DFT results

α-cristobalite SiO2(101) with 4.9 Q3 silanols per nm², etch step (*O)3SiF + HF(g) + H2O(g) → (*O)2SiF2 + *OH + H2O(g) (HF breaking the Si-O back bond, with H2O as the proton's relay), 1.63 nm² cell; RPBE//r2SCAN+rVV10 (remark: not checked against measurements; a better way to the gas may need less); E_des of the gaseous product: 0.15 eV